With r²SCAN, we obtain for TiNbPdAl (P4mm) a formation energy of -0.48 eV/atom.